With PW91, we obtain for Pb4TeSe3 [Pm-3m] a ΔE_mix vs. Fm-3m PbSe and Fm-3m PbTe of 24.74 meV atom⁻¹. Calculations on Pb2TeSe [P4/mmm] with DFT-PBE yield a ΔE_mix vs. Fm-3m PbSe and Fm-3m PbTe of 32.49 meV atom⁻¹.